Computed values

Within r²SCAN+rVV10, the reaction Sn-O + NH3 → Sn-NH2 + H-O of one molecule with one Sn-O bond in glassy ZnSnO3 (a single representative Sn–O bond, 2.06 Å, whose attacked Sn has 6 O nearest neighbours and whose leaving O has 2 Zn and 2 Sn at angles of 91°, 98° and 104° to it, after the reaction step) (remark: a learned potential made the glass; other bonds change too; the attacked bond doesn't fully break) is found to have an atoms-in-molecules (AIM) charge on the Sn undergoing attack of 2.50 e, a net Bader charge on the departing O of -1.32 e, a QTAIM charge of the molecule's N atom of -1.42 e and a Bader charge on the transferred H atom of 0.63 e.
Within r²SCAN+rVV10, the reaction Sn-O + NH3 → Sn-NH2 + H-O of one molecule with one Sn-O bond in glassy SnO2 (after reaction, site: 2.04 Å Sn–O bond selected for low product energy, Sn coordinated by 6 O, leaving O by 2 Sn, angle to the bond 141°) (remark: a learned potential made the glass; other bonds change too) is found to have an atoms-in-molecules (AIM) charge on the Sn undergoing attack of 2.54 e, a net Bader charge on the departing O of -1.33 e, a QTAIM charge of the molecule's N atom of -1.42 e and a Bader charge on the transferred H atom of 0.65 e.